| formula | symmetry | functional | ΔH<sub>mix</sub> relative to CaSe (P63/mmc) and SrSe (P63/mmc) [meV per atom] | m<sub>h</sub>* (harmonic average over directions) [m₀] |
|---|---|---|---|---|
| Sr<sub>2</sub>CaSe<sub>3</sub> | Cmcm, no. 63 | DFT-PBEsol | 10.06 | 0.334 |